NbSb2 (C2/m), O_i center by DFT-r2SCAN => change in total magnetic moment of the cell on adding one O atom 0.00 μB
Zr2Sn (P63/mmc), interstitial O by DFT-r2SCAN => change in total magnetic moment of the cell on adding one O atom 0.50 μB
Sc3Ti3N5 (C2/m), O_i center by DFT-r2SCAN => change in total magnetic moment of the cell on adding one O atom 0.00 μB